Simulation summary

harmonic transition-state theory on optB88-vdW//rev-vdW-DF2 gives the reaction MoO2(acac)2* → MoO(acac)2* + O* on Mo(110) precovered with 3.4 C2H5 per nm² (1.75 nm² cell, acac: acetylacetonate) (remark: the same calculation in rev-vdW-DF2 missed its lab check on clean surfaces' barriers; may be too fast, as any rise to the separated fragments isn't counted) a log10 of the forward rate constant in s⁻¹ (200 °C) of 6.0, a log10 of the forward rate constant in s⁻¹ (300 °C) of 7.2, a log10 of the forward rate constant in s⁻¹ (400 °C) of 8.1 and a log10 of the reaction probability per collision from the gas (300 °C, if the layer doesn't block it) of 0.0.
harmonic transition-state theory on RPBE//rev-vdW-DF2 gives SiBrCl* → SiCl* + Br* on Si-terminated HfSi(210) (b < c < a) a log10 of the forward rate constant in s⁻¹ (200 °C) of 11.7, a log10 of the forward rate constant in s⁻¹ (300 °C) of 11.9, a log10 of the forward rate constant in s⁻¹ (400 °C) of 12.0 and a log10 of the backward rate constant in s⁻¹ (300 °C, per site at unit coverages) of 8.8.
harmonic transition-state theory on RPBE//rev-vdW-DF2 gives CH₃CC_ads → CH₂CC_ads + H_ads on aluminum-terminated Al₃Ti(110) a log10 of the forward rate constant in s⁻¹ (200 °C) of 0.7, a log10 of the forward rate constant in s⁻¹ (300 °C) of 2.8, a log10 of the forward rate constant in s⁻¹ (400 °C) of 4.3 and a log10 of the backward rate constant in s⁻¹ (300 °C, per site at unit coverages) of 5.3.
harmonic transition-state theory on RPBE//rev-vdW-DF2 gives the reaction Ti(CH3)* → Ti(CH2)* + H* on N/Ti-terminated TiN(100) (remark: the program warned about an electronic state; the barrier may be too low, as DFT didn't follow the whole path) a log10 of the forward rate constant in s⁻¹ (200 °C) of 5.9, a log10 of the forward rate constant in s⁻¹ (300 °C) of 7.3, a log10 of the forward rate constant in s⁻¹ (400 °C) of 8.3 and a log10 of the backward rate constant in s⁻¹ (300 °C, per site at unit coverages) of 13.1.
harmonic transition-state theory on RPBE//rev-vdW-DF2 gives the dissociation of adsorbed SiH₂Cl₂ into adsorbed SiHCl₂ and H on Cu(111) (remark: the reactant is unbound in this method, so this means little) a log10 of the forward rate constant in s⁻¹ (200 °C) of 12.9, a log10 of the forward rate constant in s⁻¹ (300 °C) of 13.0 and a log10 of the forward rate constant in s⁻¹ (400 °C) of 13.0.
harmonic transition-state theory on RPBE//rev-vdW-DF2 predicts that the dissociation of adsorbed CH₂C(C)OH into adsorbed CHC(C)OH and H on Ir(211) has a log10 of the forward rate constant in s⁻¹ (200 °C) of 13.0, a log10 of the forward rate constant in s⁻¹ (300 °C) of 13.1, a log10 of the forward rate constant in s⁻¹ (400 °C) of 13.1 and a log10 of the backward rate constant in s⁻¹ (300 °C, per site at unit coverages) of 4.7.
harmonic transition-state theory on RPBE//rev-vdW-DF2 predicts that the dissociation of adsorbed CH₂CH₂OH into adsorbed CHCH₂OH and H on Ru(0001) has a log10 of the forward rate constant in s⁻¹ (200 °C) of 10.1, a log10 of the forward rate constant in s⁻¹ (300 °C) of 10.6, a log10 of the forward rate constant in s⁻¹ (400 °C) of 11.0 and a log10 of the backward rate constant in s⁻¹ (300 °C, per site at unit coverages) of 7.6.
harmonic transition-state theory on optB88-vdW//rev-vdW-DF2 gives the elementary step SiI₃OH* + * → SiI₂OH* + I* on tetragonal WSi₂(112) with Si termination (remark: the same calculation in rev-vdW-DF2 missed its lab check on barriers) a log10 of the forward rate constant in s⁻¹ (200 °C) of 11.1, a log10 of the forward rate constant in s⁻¹ (300 °C) of 11.4, a log10 of the forward rate constant in s⁻¹ (400 °C) of 11.7, a log10 of the backward rate constant in s⁻¹ (300 °C, per site at unit coverages) of -2.5 and a log10 of the reaction probability per collision from the gas (300 °C) of -0.1.
harmonic transition-state theory on r2SCAN+rVV10//rev-vdW-DF2 gives CH₂NH(ads) → CHNH(ads) + H(ads) on hexagonal MoSi₂(10-11) (Si termination) (remark: the same calculation in rev-vdW-DF2 missed its lab check on barriers) a log10 of the forward rate constant in s⁻¹ (200 °C) of 3.6, a log10 of the forward rate constant in s⁻¹ (300 °C) of 5.2, a log10 of the forward rate constant in s⁻¹ (400 °C) of 6.4, a log10 of the backward rate constant in s⁻¹ (300 °C, per site at unit coverages) of 3.7 and a log10 of the reaction probability per collision from the gas (300 °C) of 0.0.
harmonic transition-state theory on RPBE//rev-vdW-DF2 predicts that the adsorbed-state conversion of Hf(NH)Cl into Hf(HCl)N on (100)-oriented HfN with hafnium/nitrogen surface termination (remark: the program warned about an electronic state; probably too high; no saddle, and the path may rise further; a reactant or product has no intact minimum) has a log10 of the forward rate constant in s⁻¹ (200 °C) of -16.6, a log10 of the forward rate constant in s⁻¹ (300 °C) of -11.2 and a log10 of the forward rate constant in s⁻¹ (400 °C) of -7.3.
harmonic transition-state theory on rev-vdW-DF2 predicts that the SiHCl_ads → SiH_ads + Cl_ads step on the Ru/Si-terminated surface of CsCl-type RuSi(110) (remark: this method missed its lab check on barriers; the saddle has no imaginary mode on a rigid slab) has a log10 of the forward rate constant in s⁻¹ (200 °C) of 6.7, a log10 of the forward rate constant in s⁻¹ (300 °C) of 7.7, a log10 of the forward rate constant in s⁻¹ (400 °C) of 8.4 and a log10 of the backward rate constant in s⁻¹ (300 °C, per site at unit coverages) of 12.1.
harmonic transition-state theory on rev-vdW-DF2 predicts that surface decomposition of CH₃CH(CH₃)NCHCH₃* to CH₃CH(CH₃)NCCH₃* + H* on the Al termination of θ-CuAl₂(001) (remark: this method missed its lab check on barriers) has a log10 of the forward rate constant in s⁻¹ (200 °C) of 3.1, a log10 of the forward rate constant in s⁻¹ (300 °C) of 5.0, a log10 of the forward rate constant in s⁻¹ (400 °C) of 6.3, a log10 of the backward rate constant in s⁻¹ (300 °C, per site at unit coverages) of 9.9 and a log10 of the reaction probability per collision from the gas (300 °C) of 0.0.
harmonic transition-state theory on RPBE//rev-vdW-DF2 predicts that the reaction Rh(C2H4)2(Cp)* → Rh(C2H4)(Cp)* + C2H4* on Rh(111) precovered with 5.7 NH per nm² (1.57 nm² cell) (remark: may be too fast, as any rise to the separated fragments isn't counted; the reactant is unbound in this method, so this means little) has a log10 of the forward rate constant in s⁻¹ (200 °C) of -0.9, a log10 of the forward rate constant in s⁻¹ (300 °C) of 1.9 and a log10 of the forward rate constant in s⁻¹ (400 °C) of 3.8.
harmonic transition-state theory on optB88-vdW//rev-vdW-DF2 predicts that the elementary step *CHNH → *HCN + *H over Sc/Si-terminated ScSi(010) (lattice parameters ordered c < a < b) (remark: the same calculation in rev-vdW-DF2 missed its lab check on barriers) has a log10 of the forward rate constant in s⁻¹ (200 °C) of -0.5, a log10 of the forward rate constant in s⁻¹ (300 °C) of 1.9, a log10 of the forward rate constant in s⁻¹ (400 °C) of 3.7 and a log10 of the backward rate constant in s⁻¹ (300 °C, per site at unit coverages) of -0.4.
harmonic transition-state theory on optB88-vdW//rev-vdW-DF2 predicts that the formation of SiN(C(CH₃)(NCH(CH₃)₂))(CH(CH₃)₂)* and H* from SiHN(C(CH₃)(NCH(CH₃)₂))(CH(CH₃)₂)* on the (0001) surface of cobalt (remark: the same calculation in rev-vdW-DF2 missed its lab check on barriers) has a log10 of the forward rate constant in s⁻¹ (200 °C) of 6.8, a log10 of the forward rate constant in s⁻¹ (300 °C) of 7.8, a log10 of the forward rate constant in s⁻¹ (400 °C) of 8.4 and a log10 of the backward rate constant in s⁻¹ (300 °C, per site at unit coverages) of 4.7.
harmonic transition-state theory on r2SCAN+rVV10//rev-vdW-DF2 gives the step Al(N(CH₃)₂)* → Al* + N(CH₃)₂* on the (111) face of Al₃Sc, Al/Sc-terminated (remark: the same calculation in rev-vdW-DF2 missed its lab check on barriers) a log10 of the forward rate constant in s⁻¹ (200 °C) of 5.1, a log10 of the forward rate constant in s⁻¹ (300 °C) of 6.4, a log10 of the forward rate constant in s⁻¹ (400 °C) of 7.3 and a log10 of the backward rate constant in s⁻¹ (300 °C, per site at unit coverages) of 8.1.
harmonic transition-state theory on RPBE//rev-vdW-DF2 gives the reaction AlH2F* → AlHF* + H* on Al-terminated Al3Ta(110) a log10 of the forward rate constant in s⁻¹ (200 °C) of 6.7, a log10 of the forward rate constant in s⁻¹ (300 °C) of 8.0, a log10 of the forward rate constant in s⁻¹ (400 °C) of 8.9 and a log10 of the reaction probability per collision from the gas (300 °C) of 0.0.
harmonic transition-state theory on RPBE//rev-vdW-DF2 gives the reaction Mo((CH3)3CN)2(N(CH3)2)* → Mo((CH3)3CN)(N(CH3)2)* + (CH3)3CN* on Mo/N-terminated β-Mo2N(001) (remark: the program warned about an electronic state; the barrier may be too low, as DFT didn't follow the whole path) a log10 of the forward rate constant in s⁻¹ (200 °C) of 1.7, a log10 of the forward rate constant in s⁻¹ (300 °C) of 3.8, a log10 of the forward rate constant in s⁻¹ (400 °C) of 5.2 and a log10 of the backward rate constant in s⁻¹ (300 °C, per site at unit coverages) of 1.5.
harmonic transition-state theory on RPBE//rev-vdW-DF2 predicts that SiHF₃_ads → SiHF₂_ads + F_ads on silicon-terminated NbSi₂(10-12) has a log10 of the forward rate constant in s⁻¹ (200 °C) of 6.2, a log10 of the forward rate constant in s⁻¹ (300 °C) of 7.2, a log10 of the forward rate constant in s⁻¹ (400 °C) of 7.9, a log10 of the backward rate constant in s⁻¹ (300 °C, per site at unit coverages) of 9.9 and a log10 of the reaction probability per collision from the gas (300 °C) of -8.8.
harmonic transition-state theory on r2SCAN+rVV10//rev-vdW-DF2 gives the reaction SiH4* + Cl* → SiH3* + HCl* on Si-terminated TaSi2(10-12) (remark: the same calculation in rev-vdW-DF2 missed its lab check on barriers; only an estimate, as no saddle converged) a log10 of the forward rate constant in s⁻¹ (200 °C, per site at unit coverages) of -4.7, a log10 of the forward rate constant in s⁻¹ (300 °C, per site at unit coverages) of -1.4, a log10 of the forward rate constant in s⁻¹ (400 °C, per site at unit coverages) of 0.9 and a log10 of the backward rate constant in s⁻¹ (300 °C, per site at unit coverages) of 6.7.
harmonic transition-state theory on optB88-vdW//rev-vdW-DF2 predicts that dissociation of adsorbed cyclo[CH(SiCl₂)CHCHCHCH] into adsorbed Cp and adsorbed SiCl₂ on Si-terminated C54-TiSi₂(111) (remark: the same calculation in rev-vdW-DF2 missed its lab check on barriers) has a log10 of the forward rate constant in s⁻¹ (200 °C) of 8.7, a log10 of the forward rate constant in s⁻¹ (300 °C) of 9.3 and a log10 of the forward rate constant in s⁻¹ (400 °C) of 9.8.
harmonic transition-state theory on r2SCAN+rVV10//rev-vdW-DF2 predicts that CHNC* → CH* + CN* on Si-terminated IrSi(011) (lattice parameters b < a < c) (remark: the same calculation in rev-vdW-DF2 missed its lab check on barriers) has a log10 of the forward rate constant in s⁻¹ (200 °C) of 2.2, a log10 of the forward rate constant in s⁻¹ (300 °C) of 4.1, a log10 of the forward rate constant in s⁻¹ (400 °C) of 5.4 and a log10 of the backward rate constant in s⁻¹ (300 °C, per site at unit coverages) of 6.6.
harmonic transition-state theory on rev-vdW-DF2 predicts that the reaction SiH2I2* → SiH2I* + I* on Si-terminated CoSi2(111) precovered with 16.1 Si per nm² (1.12 nm² cell) (remark: this method missed its lab check on clean surfaces' barriers) has a log10 of the forward rate constant in s⁻¹ (200 °C) of 8.2, a log10 of the forward rate constant in s⁻¹ (300 °C) of 8.9, a log10 of the forward rate constant in s⁻¹ (400 °C) of 9.4, a log10 of the backward rate constant in s⁻¹ (300 °C, per site at unit coverages) of -0.6 and a log10 of the reaction probability per collision from the gas (300 °C) of -3.7.
harmonic transition-state theory on rev-vdW-DF2 gives the reaction HF* → F* + H* on Si-terminated MnP-type RhSi(011) (axes b < a < c) (remark: this method missed its lab check on barriers) a log10 of the forward rate constant in s⁻¹ (200 °C) of 11.1, a log10 of the forward rate constant in s⁻¹ (300 °C) of 11.1, a log10 of the forward rate constant in s⁻¹ (400 °C) of 11.1, a log10 of the backward rate constant in s⁻¹ (300 °C, per site at unit coverages) of -1.4 and a log10 of the reaction probability per collision from the gas (300 °C) of -0.4.
harmonic transition-state theory on r2SCAN+rVV10//rev-vdW-DF2 gives the surface reaction NiCl₂* + SiCl₃* ⟶ NiCl* + SiCl₄* on the Ni/Si-terminated NiSi(111) slab (remark: the same calculation in rev-vdW-DF2 missed its lab check on barriers; a lower minimum lies just before the saddle; further bonds break past the saddle) a log10 of the forward rate constant in s⁻¹ (200 °C, per site at unit coverages) of 3.6, a log10 of the forward rate constant in s⁻¹ (300 °C, per site at unit coverages) of 5.4 and a log10 of the forward rate constant in s⁻¹ (400 °C, per site at unit coverages) of 6.6.
harmonic transition-state theory on optB88-vdW//rev-vdW-DF2 predicts that the reaction SiClOC(CH3)(CHC(CH3)(O))* → SiOC(CH3)(CHC(CH3)(O))* + Cl* on Co/Si-terminated CoSi(100) (remark: the same calculation in rev-vdW-DF2 missed its lab check on barriers; a lower path, on which other bonds change too, may exist) has a log10 of the forward rate constant in s⁻¹ (200 °C) of 6.6, a log10 of the forward rate constant in s⁻¹ (300 °C) of 7.7, a log10 of the forward rate constant in s⁻¹ (400 °C) of 8.5 and a log10 of the backward rate constant in s⁻¹ (300 °C, per site at unit coverages) of 9.6.
harmonic transition-state theory on rev-vdW-DF2 predicts that the reaction CHCHC(O)CHCCHC* → CCHCCHCO* + C2H2* on Ni(111) (remark: this method missed its lab check on barriers) has a log10 of the forward rate constant in s⁻¹ (200 °C) of 7.2, a log10 of the forward rate constant in s⁻¹ (300 °C) of 8.2, a log10 of the forward rate constant in s⁻¹ (400 °C) of 9.0 and a log10 of the backward rate constant in s⁻¹ (300 °C, per site at unit coverages) of 3.9.
harmonic transition-state theory on r2SCAN+rVV10//rev-vdW-DF2 predicts that the surface reaction CH₃CCH₂(a) → CH₂CCH₂(a) + H(a) on the N termination of ε-TaN(10-11) (remark: the same calculation in rev-vdW-DF2 missed its lab check on barriers) has a log10 of the forward rate constant in s⁻¹ (200 °C) of 10.0, a log10 of the forward rate constant in s⁻¹ (300 °C) of 10.5, a log10 of the forward rate constant in s⁻¹ (400 °C) of 10.9 and a log10 of the backward rate constant in s⁻¹ (300 °C, per site at unit coverages) of 2.4.
harmonic transition-state theory on r2SCAN+rVV10//rev-vdW-DF2 gives *CH₃C(CH₃)NC(CH₃)N → *CH₃C(CH₂)NC(CH₃)N + *H on the Al/Ni-terminated NiAl(110) facet (remark: the same calculation in rev-vdW-DF2 missed its lab check on barriers) a log10 of the forward rate constant in s⁻¹ (200 °C) of 6.7, a log10 of the forward rate constant in s⁻¹ (300 °C) of 7.8, a log10 of the forward rate constant in s⁻¹ (400 °C) of 8.6 and a log10 of the backward rate constant in s⁻¹ (300 °C, per site at unit coverages) of 6.5.